First-principles data

Formula	Functional	Remark	Standard deviation over sites beside voids of the effective correlation energy U [eV]
an interstitial O2 molecule in amorphous InGaZnO4 of low density (4.75 g/cm³)	r2SCAN	a learned potential made the glass; not checked against measurements, and a related check on crystals missed	0.24